DFT results

Calculations on interstitial copper near the interface between amorphous HfO2 and the underlying amorphous InGaZn4O7 (1.7 Å into the amorphous InGaZn4O7 from interface 2, bonded to 4 O at charge +3, bonded to 3 O + 2 Zn at charge +1) with TASK (remark: one site in one model; the glass itself may hold the carrier; includes a wider rearrangement of the stack; the defect moves or rebonds away from this site; its depth differs with its charge) yield a trap energy ET − EV for the +3/+2 transition, with respect to the a-InGaZn4O7 valence band of 0.01 eV and a trap energy ET − EV for the +2/+1 transition, with respect to the a-InGaZn4O7 valence band of 1.69 eV.
Calculations on near-interface Sn_Zn in an a-Al2O3/a-InGaZn4O7 stack (2.7 Å into the amorphous InGaZn4O7 from interface 2, at a site bonded to 4 O) with r2SCAN (remark: one site in one model; one charge is only metastable; the glass itself may hold the carrier; not converged with the cell's size; the same calculation in HSE06 missed its lab check) yield a trap energy ET − EV for the +2/0 transition, with respect to the a-InGaZn4O7 valence band of 1.41 eV.